First-principles data

- RhCo5Mo2 in Amm2, biaxially strained by +3% in the (010) plane, cell otherwise fixed: HSE06 hybrid DFT theoretical energy gap 0.00 eV